monoclinic Be2Si2As3P [C2], Ge(As); the study of a defect (r2SCAN, along one configuration coordinate); HR factor of the defect 1.8; width of the acceptor-related luminescence band at room temperature 0.19 eV
monoclinic KAuI4 (potassium tetraiodoaurate) [P21/c]; r2SCAN+rVV10; bulk modulus B 15 GPa
orthorhombic HfGe [Pnma], Cl(i); r²SCAN; binding energy of an extra chlorine atom to the host lattice -3.49 eV; volume occupied by a single inserted Cl atom 24.3 Å3; ΔM_tot of the cell on adding one Cl atom 0.00 μB
rhombohedral NaBiSe2 [R-3m]; r²SCAN; density 6.01 g/cm³; signed distance to the hull of all other phases (positive above) -74 meV atom⁻¹; cohesive energy (E_coh) 2.96 eV atom⁻¹; vs observed: NaBiSe2 (NaCl type, disordered cations, Fm-3m): density 6.4 g/cm³ (powder, pycnometer)
cubic Sc3ZrN3 [I-43m], (100) surface plane; r²SCAN; r²SCAN adsorption energy E_ads of molecularly adsorbed H2 -0.11 eV
tetragonal MgZnTe2 [P-4m2], neutral V(Mg); r2SCAN+rVV10; total magnetic moment difference (cell with one vacancy minus perfect cell) 1.99 μB
zinc blende indium bismuthide; r2SCAN+rVV10; magnetization M 0.00 μ_B/atom
orthorhombic BaSrZnS3 [Pnma]; HSE; theoretical min. direct gap 3.06 eV; density 4.22 g/cm³; signed distance to the hull of all other phases (positive above) 23 meV atom⁻¹
orthorhombic Nd2SiP [Cmcm], (010) surface plane; the study of adsorption in HSE06+D4 (starting from r2SCAN's structures); E_ads(O) from HSE06+D4 -1.14 eV; E_ads(S) from HSE06+D4 -2.70 eV; oxygen adsorption energy minus sulfur adsorption energy using HSE06 with the D4 dispersion correction 1.555 eV
orthorhombic CaFeO(AsO4) [P212121]; r2SCAN+U; bulk modulus B 79 GPa
orthorhombic VMo [Cmmm]; r²SCAN; density 8.47 g/cm³; signed distance to the hull of all other phases (positive above) 27 meV atom⁻¹; cohesive energy (E_coh) 5.25 eV atom⁻¹; density of states at the Fermi level 0.82 per eV per atom
cubic SrTiO3 [Pm-3m], F on O's site; a hydrogen-like model (on r2SCAN's band mass) (remark: a hydrogen-like estimate); position of the defect's donor level below E_CBM 0.00 eV; deepest defect level measured from the nearest band edge 0.00 eV